Crystal & Symmetry & System & Functional & Remark & Result \\
\hline
orthorhombic Ca$_2$Zn$_3$(100) surface & Immm & 8.8 Å thick film & BEEF-vdW & doubtful: it includes the strain energy of another functional's geometry & surface formation energy 0.75 J/m^2 \\
tetragonal CaCu$_2$AlS$_4$ & I$\bar{4}$2m & cadmium dopant on an aluminum site, 1 of 4 replaced & HSE & doubtful: it includes the strain energy of another functional's geometry & substitutional energy 2.82 eV \\
MgZnPb6S6Se2 & Imm2 & - & r²SCAN & - & enthalpy of formation -0.72 eV per atom \\
tetragonal FeRh$_2$Co & I$\bar{4}$m2 & - & MACE-MPA-0 (machine-learned potential) & - & elastic constant C$_{44}$ 129.4 GPa; isotropic Poisson ratio (VRH) 0.295; isotropic aggregate V$_P$ 5.805 km/s; S-wave velocity of the polycrystalline material 3.132 km/s; Θ$_D$ (elastic) 441.6 K \\
rhombohedral Ti$_2$InN & R$\bar{3}$m & aluminum dopant on an indium site, 1 of 7 replaced & r²SCAN & - & electronic density of states near the Fermi level (within about 0.4 eV) 0.535 states/eV per atom \\
tetragonal Hf$_5$NbB$_4$ & P4/m & - & DFT-LDA & doubtful: it includes the strain energy of another functional's geometry & mixing enthalpy with respect to P4/mbm Nb$_3$B$_2$ and P4/mbm Hf$_3$B$_2$ -6.660 meV/atom \\
trigonal Au$_3$CuIn$_2$Sn$_6$(10$\bar{1}$0) surface & P$\bar{3}$m1 & 11.4 Å thick film & HSE & - & electronic density of states near the Fermi level (within about 0.2 eV) 0.347 states/eV per atom \\
hexagonal Pt$_2$Sn$_3$ & P6$_3$/mmc & nickel dopant on a tin site (10-fold site), 16.7% Ni doping & r²SCAN & - & electronic density of states near the Fermi level (within about 0.4 eV) 0.425 states/eV per atom; spin polarization near the Fermi level -20.24 %; net μ$_{spin}$ per cell 1.175 μ_B; maximum local spin moment 0.941 μ_B \\
tetragonal Ti$_3$As & I$\bar{4}$ & niobium dopant on a titanium site (next to 2 As and 10 Ti), 1 of 24 replaced & HSE & doubtful: it includes the strain energy of another functional's geometry & substitutional energy 0.03 eV \\
orthorhombic ordered AgSn$_{0.5}$Ge$_{0.5}$Te$_2$ & Fmm2 & neutral tin vacancy defect, 32-atom cell, μ$_i$ = μ$_i$(pure element) & HSE & doubtful: it includes the strain energy of another functional's geometry & formation enthalpy 1.26 eV \\
RuZn3 & I4/mmm & (100) surface, 5.6 Å film & DFT-LDA & - & work function φ 4.30 eV \\
rhombohedral Ga$_6$Ge$_5$ & R$\bar{3}$c & aluminum dopant on a gallium site, 1 of 36 replaced & DFT-LDA & doubtful: it includes the strain energy of another functional's geometry & substitutional energy -0.03 eV \\
Ag15In4Sb & P4/mmm & - & r²SCAN & - & electronic density of states near the Fermi level (within about 0.4 eV) 0.287 states/eV per atom \\
orthorhombic CuHg$_2$InS$_4$ & Pmn2$_1$ & nickel dopant on a copper site, 1 of 4 replaced & r²SCAN & - & substitutional energy 0.44 eV \\
rhombohedral BaPd$_2$Ga(11$\bar{2}$0) surface & R$\bar{3}$m & 8.8 Å thick film & HSE & doubtful & electronic density of states near the Fermi level (within about 0.2 eV) 0.481 states/eV per atom \\
ZrTa2Nb3 & P4/mmm & - & TM & - & theoretical energy gap 0.00 eV \\
orthorhombic ordered RbI$_{0.25}$Cl$_{1.75}$ & Amm2 & - & r²SCAN & - & enthalpy of formation -1.47 eV per atom \\
GaAlP2 & R-3m & (11-20) surface, 5.8 Å film & PET-OMAD-S (machine-learned potential) & - & surface formation energy 0.98 J/m^2 \\
MgP2 & P43212 & Sb substituting for P (site 1 of 2), 1 in 32 & GGA-PBEsol & - & theoretical maximum gap around the Fermi energy 1.102 eV; theoretical E$_{gap}$ (HOMO-LUMO) 1.102 eV \\
hexagonal Mn$_5$Si$_3$ & P6$_3$/mcm & iron dopant on a manganese site (15-fold site), 1 of 20 replaced & HSE & - & substitutional energy -0.58 eV \\
rhombohedral Cd$_7$S$_4$Se$_2$Te & R3m & neutral sulfur on the selenium site (site 2 of 2), 42-atom cell, μ$_i$ = μ$_i$(pure element) & r²SCAN+rVV10 & doubtful: it includes the strain energy of another functional's geometry & formation enthalpy -0.19 eV \\
orthorhombic V$_3$W$_3$Mo$_2$(010) surface & Immm & 10.9 Å thick film & r²SCAN & - & surface formation energy 3.16 J/m^2 \\
RuRhPtAl3 & Amm2 & (010) surface, 6.2 Å film & r²SCAN+SOC & doubtful: it includes the strain energy of another functional's geometry & surface formation energy 2.17 J/m^2 \\
monoclinic CaSe$_2$O$_5$(001) surface & C2/c & 10.7 Å thick film & MACE-MPA-0 (machine-learned potential) & - & surface formation energy 0.21 J/m^2 \\